DFT results

Crystal & Symmetry & System & Functional & Remark & Result \\
\hline
Mg2Zn3Se5 & R3m & - & AM05 & - & lowest optical phonon frequency at Γ (imaginary shown as negative) 27.26 1/cm \\
InAlPSb & Pmm2 & - & PBEsol & - & formation enthalpy 0.12 eV atom⁻¹ \\
InAlO$_{3}$ & R32 & - & PBEsol & without LO-TO splitting & maximum zone-center phonon frequency (no LO-TO splitting) 668 1/cm \\
Ba$_{2}$TiPbO$_{6}$ & Fm-3m & - & MACE-MPA-0+D3(BJ) (machine-learned potential) & - & lowest optical phonon frequency at Γ (imaginary shown as negative) 46.32 1/cm \\
PtAgCu$_{2}$ & Pmm2 & - & EAM (force field) & without LO-TO splitting & maximum zone-center phonon frequency (no LO-TO splitting) 242 1/cm \\
AuAg$_{7}$InPb & Pm & - & LDA & - & DOS near E$_{F}$ (about ±0.2 eV) 0.302 states/eV per atom \\
Sn3N4 & I-43d & - & PBE+rVV10L & doubtful: the gap is so narrow that the bands may be inverted & harmonic average of the effective mass of holes over crystal directions 1.140 m0 \\
alpha-cristobalite SiO2 & P43212 & +1% uniaxial strain along [110] & Vashishta (force field) & - & ΔE vs. the undeformed cell 0.220 meV/atom; uniaxial stress (tension positive) 0.510 GPa \\
CsNa3V2F12 & P-4m2 & - & PBE+U & - & magnetization M 0.11 μB per atom \\
MgYAuIn & F-43m & - & PET-OMat-S (machine-learned potential) & - & formation enthalpy -0.58 eV atom⁻¹ \\
SrPbF4 & P4/nmm & - & optB88-vdW & - & harmonic average of the effective mass of holes over crystal directions 2.666 m0 \\
K$_{3}$NbO$_{8}$ & I-42m & - & r²SCAN & - & mean atomic volume 15.0 A^3/atom \\